r2SCAN gives the (001) surface of La3Rh4P4 (space group Immm) a work function Φ of 2.13 eV.
an independent-particle absorption spectrum (r²SCAN+rVV10, shifted to HSE06's gap) gives wurtzite-stannite Cu2ZnSiSe4 a calculated optical absorption edge minus bandgap of 0.23 eV, a Δn(589 nm) of 0.203 and a RI at 589 nm of 2.99.
r2SCAN gives the (101) surface of Sc5TeSe5 (space group C2/m) an E_surf of 0.46 J/m2.
anisotropic Eliashberg theory in r²SCAN predicts that Sc2BeSi3 (space group Fmmm, orthorhombic) has a T_c (anisotropic Eliashberg, r2SCAN, any SOC correction included) of 0.0 K.
r²SCAN+U predicts that Ca2La8Cr5Ti5O30 (space group P-1, triclinic) has a maximum local moment m_max of 2.37 Bohr magnetons, a saturation magnetization of 0.00 T and an energy of the lowest non-ferromagnetic order relative to the ferromagnetic state of -43 meV per magnetic atom.
r²SCAN+rVV10 gives K3NaMo2O8 (space group C2/c, monoclinic) a calculated electronic band gap of 4.82 eV.
rev-vdW-DF2 gives Th2IrBr2 (space group R-3m) an atomic volume of 30.4 Å³/atom.
a learned potential, Reuss's bound at 300 K, on a structure that the potential relaxed and DFT didn't gives Cu2NiO3 (space group Pmmn, orthorhombic) a Reuss bulk modulus at 300 K from a machine-learning interatomic potential of 114.1 GPa.
r²SCAN+rVV10 gives a scheelite-type BiAsO4(1 0 1) slab a VBM depth below vacuum of 6.55 eV.
HSE06 with spin-orbit coupling where it matters, over all directions gives Ag2HgSnS4 (space group Pmn21, orthorhombic) an average electron effective mass of 0.15 m_0.
r2SCAN predicts that HfNbFe4 (space group F-43m) has an E_form of -0.13 eV atom⁻¹.
r2SCAN predicts that Ag2CuSbTe4 (space group I-42m, tetragonal) has an atomic volume of 31.3 Å³/atom.
r2SCAN predicts that a SmMnSi2(1 3 1) slab (space group Cmcm, orthorhombic) has an E_surf of 1.26 J/m2.
r2SCAN predicts that hexagonal ZrP (space group P63/mmc, hexagonal) has a crystal density of 5.42 g/cm³, an E_hull (compound itself excluded from the hull) of -266 meV/atom, a cohesive energy of the solid of 6.10 eV atom⁻¹ and a D(E_F) of 0.31 per eV per atom. As measured, it has a density of 5.57 g/cm³ (β, X-ray).
r2SCAN predicts that an In2SiO5(0 0 1) slab (space group I41/amd, tetragonal) (remark: may be polar) has an E_surf of 2.74 J/m2.
r2SCAN predicts that Tb2Co2Tl (space group Cmmm, orthorhombic) has a bulk modulus B of 74 GPa.
r²SCAN+rVV10, with PBEsol+U's ε∞ predicts that Cd2MnTe3 (space group P3m1, trigonal) has a maximum electromechanical coupling coefficient k_t² of 0.2 %, a maximum longitudinal piezoelectric voltage coefficient of 33.0 mV m/N, a largest ratio of the squared effective piezoelectric coefficient e31,f to the absolute permittivity of 0.1 GPa and a max. thickness-shear k² of 0.5 %.
HSE06 gives Ca2VN3 (space group C2/c, monoclinic) a calculated electronic band gap of 2.74 eV.
r2SCAN predicts that Y2AuAl (space group Fm-3m, cubic) has a modulus of rigidity of 31 GPa and a modulus of elasticity in tension of 81 GPa.
r2SCAN gives MnVO4 (space group Cmcm, orthorhombic) a calculated electronic band gap of 0.74 eV.
r²SCANh gives Magnéli phase V5O9 a maximum local moment m_max of 1.45 Bohr magnetons, a saturation magnetization of 0.58 T and an energy of the lowest non-ferromagnetic order relative to the ferromagnetic state of 3 meV per magnetic atom.
r2SCAN predicts that a Sc2O2Se(21-30) slab (space group P63/mmc, hexagonal) has an E_surf of 0.94 J/m2.
r2SCAN predicts that Hg2BeTe3 (space group Cmc21, orthorhombic) has a net spin moment of 0.00 μB per atom.
r2SCAN predicts that a Sc3Hf2N4(0 0 1) slab (space group C2/m, monoclinic) has a work function Φ of 3.71 eV.
r²SCAN+rVV10 predicts that Gd2Ni2Cl (space group P63/mmc, hexagonal) has a crystal density of 7.44 g/cm³, an E_hull (compound itself excluded from the hull) of 15 meV/atom, a cohesive energy of the solid of 4.89 eV atom⁻¹ and a D(E_F) of 0.79 per eV per atom.
r²SCAN+rVV10 gives a SbTe3(0 0 1) slab (space group P4/mmm, tetragonal) a work function Φ of 4.15 eV.
r²SCAN+rVV10, for the best-conducting or the mean polarisation gives Li4F3 (space group R-3m, rhombohedral) an interband onset energy (interband ε₂ = 1, best-conducting or average polarisation) of 11.26 eV and a first plasmon energy E_p (best-conducting or mean polarisation) of 3.06 eV.
r²SCAN+U gives Sr2Ti6O13 (space group C2/m, monoclinic) a modulus of rigidity of 62 GPa and a modulus of elasticity in tension of 161 GPa.
r²SCAN+rVV10 gives Hf4TaN4 (space group I4/m, tetragonal) an atomic volume of 12.4 Å³/atom.
Meep, on r²SCAN with the gap of HSE06 gives orthorhombic ZnSiN2 (space group Pna21, orthorhombic) a metalens zone efficiency at 532 nm of 34.4 %.
r²SCAN, from the Fermi surface predicts that cubic Ti2C has a mean plasma energy ħω_p of 2.64 eV.
r2SCAN predicts that SnIrTe (space group P21/c, monoclinic) has a crystal density of 10.69 g/cm³, an E_hull (compound itself excluded from the hull) of 16 meV/atom and a cohesive energy of the solid of 4.61 eV atom⁻¹.